Simulation summary

crystal & case & theory & remark & result \\
\hline
an adlayer of atomic O on Si/Ti-terminated C54-TiSi2(131) (axes a < b < c) & 1.11 nm² cell & rev-vdW-DF2 & not checked against measurements; the surface itself rearranges & integral formation energy per adsorbate at 8.1 nm⁻², referred to gaseous O2 -4.00 eV; integral formation energy per adsorbate at 10.9 nm⁻², referred to gaseous O2 -3.92 eV \\
CH adlayer on the Mo(111) surface & in-plane cell area 1.2 nm² & r²SCAN+rVV10//rev-vdW-DF2 & - & adlayer formation energy per adsorbate at 0.8/nm², with gaseous CH4 and H2 as reference states 0.63 eV; adlayer formation energy per adsorbate at 3.3/nm², with gaseous CH4 and H2 as reference states 0.42 eV; adlayer formation energy per adsorbate at 5.8/nm², with gaseous CH4 and H2 as reference states 0.40 eV \\
an adlayer of atomic O on Si-terminated NbSi2(10-12) & 1.53 nm² cell & optB88-vdW//rev-vdW-DF2 & not checked against measurements; the surface itself rearranges & integral formation energy per adsorbate at 2.0 nm⁻², referred to gaseous O2 -3.98 eV; integral formation energy per adsorbate at 5.9 nm⁻², referred to gaseous O2 -3.91 eV; integral formation energy per adsorbate at 7.8 nm⁻², referred to gaseous O2 -3.89 eV; integral formation energy per adsorbate at 11.7 nm⁻², referred to gaseous O2 -3.88 eV; integral formation energy per adsorbate at 13.7 nm⁻², referred to gaseous O2 -3.86 eV; integral formation energy per adsorbate at 15.6 nm⁻², referred to gaseous O2 -3.85 eV \\
adlayer of SiCl on the Si-terminated (011) surface of MnP-type RhSi (lattice parameters b < a < c) & in-plane cell area 1.58 nm² & r²SCAN+rVV10//rev-vdW-DF2 & not checked against measurements; at best metastable in rev-vdW-DF2; lies above a mixture of thinner and denser layers in rev-vdW-DF2 & adlayer formation energy per adsorbate at 8.2 nm⁻², from SiH4(g), HCl(g) and H2(g) -1.48 eV; adlayer formation energy per adsorbate at 8.8 nm⁻², from SiH4(g), HCl(g) and H2(g) -1.41 eV \\
Cp adlayer on Si-terminated CoSi2(111) & in-plane cell area 1.49 nm² & r²SCAN+rVV10//rev-vdW-DF2 & not checked against measurements & adlayer formation energy per adsorbate at 0.7/nm², with gaseous CH4 and H2 as reference states 5.84 eV; adlayer formation energy per adsorbate at 1.3/nm², with gaseous CH4 and H2 as reference states 5.92 eV; adlayer formation energy per adsorbate at 2.0/nm², with gaseous CH4 and H2 as reference states 5.96 eV; adlayer formation energy per adsorbate at 2.7/nm², with gaseous CH4 and H2 as reference states 6.04 eV; adlayer formation energy per adsorbate at 4.0/nm², with gaseous CH4 and H2 as reference states 6.37 eV; adlayer formation energy per adsorbate at 4.7/nm², with gaseous CH4 and H2 as reference states 6.50 eV \\
ethylcyclopentadienyl (EtCp) adlayer on Ru(10-11) & in-plane cell area 1.59 nm² & RPBE//rev-vdW-DF2 & not checked against measurements; a forced packing, past saturation & adlayer formation energy per adsorbate at 4.4/nm², with gaseous CH4 and H2 as reference states 9.50 eV \\
CH3O* on Si-terminated tetragonal MoSi2(112) & in-plane cell area 1.24 nm² & RPBE//rev-vdW-DF2 & not checked against measurements & adlayer formation energy per adsorbate at 0.8 nm⁻², from CH4(g), H2O(g) and H2(g) 0.21 eV; adlayer formation energy per adsorbate at 2.4 nm⁻², from CH4(g), H2O(g) and H2(g) 0.28 eV; adlayer formation energy per adsorbate at 4.8 nm⁻², from CH4(g), H2O(g) and H2(g) 0.33 eV \\
adlayer of atomic Sc on Sc/Si-terminated ScSi(010) (axes c < a < b) & in-plane cell area 1.16 nm² & r²SCAN+rVV10//rev-vdW-DF2 & not checked against measurements; the program warned about an electronic state & average formation energy per adsorbate at a coverage of 10.3 nm⁻², relative to bulk Sc 0.23 eV \\
an adlayer of IrCp on Ir(211) & 1.09 nm² cell & rev-vdW-DF2 & not checked against measurements; at best metastable in rev-vdW-DF2; a forced packing, past saturation & mean formation energy per adsorbate at 4.6 per nm², against Ir(s), CH4(g) and H2(g) 5.33 eV \\
atomic N adlayer on Al-terminated Al3Ti(110) & in-plane cell area 1.4 nm² & RPBE//rev-vdW-DF2 & not checked against measurements & integral formation energy per adsorbate at 0.7 nm⁻², referred to gaseous N2 -0.84 eV \\
an adlayer of atomic Cl on Si-terminated HfSi(210) (axes b < c < a) & 1.07 nm² cell & optB88-vdW//rev-vdW-DF2 & not checked against measurements; the surface itself rearranges & integral formation energy per adsorbate at 9.4 nm⁻², referred to gaseous Cl2 -2.08 eV \\
(CH3)3CN-covered Al-terminated Al3Ta(110) & in-plane cell area 1.4 nm² & r²SCAN+rVV10//rev-vdW-DF2 & not checked against measurements; the surface itself rearranges; may be far too high, as forms that rebuild the surface were set aside & adlayer formation energy per adsorbate at 5.0 nm⁻², from CH4(g), NH3(g) and H2(g) 3.60 eV \\